a Pca2_1 Hf0.5Zr0.5O2 (011) slab in vacuum (4 cation layers) (polar axis along c, alternating Hf and Zr planes, 1 OH⁻ adsorbed on the positive surface and 1 H⁺ on the negative surface per 37 Å² cell) was studied in r2SCAN+rVV10 (remark: not checked against measurements), where its cation interlayer relaxation Δd_1,2 vs. bulk (counted from the P+ surface) equals -24.4 %, its cation interlayer relaxation Δd_2,3 vs. bulk (counted from the P+ surface) equals 14.6 % and its cation interlayer relaxation Δd_3,4 vs. bulk (counted from the P+ surface) equals -13.1 %.
an isolated HfO2(011) slab of 5 cation layers cleaved from the bulk polar orthorhombic Pmn21 phase (indexed on a 3.4 × 5.1 × 3.8 Å cell, in-plane lattice relaxed, with areas as cut, bare, faces named by its polarization as cut) was studied in r2SCAN+rVV10 (remark: this method missed its lab check; the film left that phase as it relaxed, and what it became depends on the search), where its cation interlayer relaxation Δd_1,2 vs. bulk (counted from the P+ surface) equals 3.9 %, its cation interlayer relaxation Δd_2,3 vs. bulk (counted from the P+ surface) equals 3.6 %, its cation interlayer relaxation Δd_3,4 vs. bulk (counted from the P+ surface) equals 3.6 % and its cation interlayer relaxation Δd_4,5 vs. bulk (counted from the P+ surface) equals 3.9 %.